Calculated properties

- SrGe2I6 [C2/m]: rVV10 bulk modulus B 17 GPa
- trigonal Cd2STe [P3m1]: DFT-PBEsol bulk modulus B 48 GPa
- tetragonal Y2HfNbSi2 [P-4m2]: PET-OMat-S (machine-learned potential) bulk modulus B 88 GPa
- rhombohedral Sr4Te3 [R-3m]: DFT-PBEsol bulk modulus B 27 GPa
- monoclinic PbSnSSe [C2/m]: DFT-PBEsol bulk modulus B 57 GPa
- orthorhombic Pt10CuNi [Imm2]: PET-OMat-S (machine-learned potential) bulk modulus B 224 GPa
- orthorhombic Ca2SnSe2S2 [Pbam]: SevenNet-0 (machine-learned potential) bulk modulus B 25 GPa
- orthorhombic VWP2 [Pmc2_1]: DFT-PBEsol bulk modulus B 205 GPa
- K2CdBr3Cl [Cm]: DFT-PBEsol bulk modulus B 16 GPa
- La4O4TeS [Cmmm]: PET-OMAD-S (machine-learned potential) bulk modulus B 63 GPa
- tetragonal SrAg2Se2 [I4/mmm]: DFT-PBEsol bulk modulus B 61 GPa
- hexagonal ScCu5 [P6/mmm]: DFT-PBEsol bulk modulus B 137 GPa
- Cu2InN [R-3m]: SevenNet-l3i5 (machine-learned potential) bulk modulus B 99 GPa
- orthorhombic FeNi5 [Cmmm]: MACE-MPA-0 (machine-learned potential) bulk modulus B 205 GPa
- tetragonal Sc2SbSe [P4/mmm]: DFT-r2SCAN bulk modulus B 76 GPa
- trigonal Sc2InAlN4 [P3m1]: DFT-PBEsol bulk modulus B 148 GPa
- Ti3VAl2N2 [P3m1]: DFT-PBEsol bulk modulus B 171 GPa
- rhombohedral Cd2Sc3InO8 [R-3m]: MACE-MPA-0+D3(BJ) (machine-learned potential) bulk modulus B 140 GPa
- rhombohedral strontium carbonate [R3m]: HSE12s bulk modulus B 57 GPa [experiment: SrCO3 (strontianite, Pnma): bulk modulus 58 GPa (diamond-anvil direct volume measurement)]
- tetragonal AuAlSe2 [P4_2/m]: PET-MAD-S 1.6 (machine-learned potential) bulk modulus B 13 GPa
- orthorhombic In2TaAsO8 [Cmmm]: HISS bulk modulus B 222 GPa
- gallium antimonide-I, external pressure of 2 GPa: DFT-PBEsol bulk modulus B 61 GPa [experiment: GaSb (F-43m) at ambient pressure: bulk modulus 56 GPa (polycrystal, 298 K)]
- tetragonal BaScSn [P4/nmm]: DFT-PBEsol bulk modulus B 36 GPa
- zinc blende tin carbide: DFT-r2SCAN bulk modulus B 137 GPa